4H-SiC, P replacing C adjacent to P replacing Si, 4H polytype, charge 0, Cs symmetry, local vibrational mode: the 3rd highest of 3, mostly of atoms other than the defect's P, in a phonon gap by HSE06 at r2SCAN's lattice (remark: its lab check passed, but had no case like this) → ω_harm 712 cm⁻¹
alpha-cristobalite SiO2 (101) surface carrying 4.9 × 10¹⁴ single silanols/cm², band of the O-H stretch of hydrogen-bonded OH bonded to Si (the lower in wavenumber of 2 such; one mode per cell) at the reacting site after the step Si-O-H* + HfCl4 → Si-O-HfCl3* + HCl (earlier: SiCl4 binds at O-H and loses Cl as HCl, then H2O replaces the grafted group's Cl with OH, releasing HCl (three times)), simulation cell of 1.6 nm² by r2SCAN+rVV10 (remark: such values missed their lab check in r2SCAN+rVV10; the product may have lower forms) → harmonic vibrational wavenumber ν̃ 3368 cm⁻¹, harmonic frequency ω of the deuterated analog (D for H) 2455 cm⁻¹